Calculated properties

compound & space group & theory & result \\
\hline
ordered Hf$_{0.5}$Zr$_{0.5}$IrCoCd & P$\bar{4}$m2 & r2SCAN & C33 242.8 GPa; C44 97.89 GPa; Poisson's ratio (Hill) 0.332; longitudinal sound velocity v$_{l}$ (polycrystalline) 4.640 km s⁻¹; transverse elastic wave velocity in the polycrystal 2.327 km s⁻¹; elastic Debye temperature θ$_{D}$ 308.8 K \\
ordered In$_{0.8}$Al$_{0.2}$P$_{0.2}$Sb$_{0.8}$ & R3m & r2SCAN & C33 96.78 GPa; C44 21.85 GPa; Poisson's ratio (Hill) 0.289; theoretical Vickers hardness (H$_{v}$, empirical model) 3.591 GPa; longitudinal sound velocity v$_{l}$ (polycrystalline) 3.927 km s⁻¹; transverse elastic wave velocity in the polycrystal 2.139 km s⁻¹ \\